Simulation summary

Hf2PdSi2 in Immm, #71, Al dopant on a Si site, 1 in every 16 substituted / PBEsol / ΔE_sub: 1.1 eV
FeSi-type PdAl, Ru dopant on a Pd site, 1 in every 16 substituted / r²SCAN+SOC / ΔE_sub: 0.9 eV
In3GaP2Sb2 in P1, Zn substituting for Ga, 1 in 4 / r²SCAN / ΔE_sub: 0.3 eV
WCr4Ga in F-43m, #216, Cd dopant on a Ga site, 1 in every 4 substituted / PBEsol / ΔE_sub: 1.2 eV
HfRu3C in Pm-3m, #221, Ta dopant on a Hf site, 1 in every 8 substituted / r²SCAN-L (remark: doubtful: it includes the strain energy of another functional's geometry) / ΔE_sub: 1.2 eV
SnGeSi6 in P3m1, #156, As dopant on a Ge site, 1 in every 4 substituted / r²SCAN / ΔE_sub: 0.4 eV
Sc2AlSi2 in C2/m, Sb substituting for Si, 1 in 12 / PBEsol / ΔE_sub: 0.7 eV
FePt2Ni9 in P4/mmm, Ag substituting for Pt, 1 in 8 / BEEF-vdW (remark: doubtful: it includes the strain energy of another functional's geometry) / ΔE_sub: 1.1 eV
LaTa2N4 in Cmcm, #63, Lu dopant on a La site, 1 in every 6 substituted / PBEsol / ΔE_sub: -0.2 eV
ThSi2-type YSi2 in I41/amd, Pb substituting for Si, 1 in 20 / HSE06 (remark: doubtful: it includes the strain energy of another functional's geometry) / ΔE_sub: 1.5 eV
tetragonal Pt3Al in P4/mbm, #127, Au dopant on a Pt site (site 2 of 3), 1 in every 24 substituted / r²SCAN / ΔE_sub: 0.6 eV
Al4P3As in P-4m2, #115, Ga dopant on an Al site (next to 4 P), 1 in every 16 substituted / PBEsol / ΔE_sub: 0.4 eV
hexagonal ZnS, vanadium dopant on a Zn site, 1 in every 24 substituted / LDA (remark: doubtful: it includes the strain energy of another functional's geometry) / ΔE_sub: 1.7 eV
trirutile-type MgTa2O6, Co dopant on a Mg site, 1 in every 4 substituted / PBEsol / ΔE_sub: 4.8 eV
BaCaFe2O6 in P4/mmm, Cd substituting for Ca, 1 in 4 / HSE06 (remark: doubtful: it includes the strain energy of another functional's geometry) / ΔE_sub: 5.0 eV
1T-TiS2, Pt dopant on a Ti site, 1 in every 9 substituted / vdW-DF-cx (remark: doubtful: it includes the strain energy of another functional's geometry) / ΔE_sub: 3.6 eV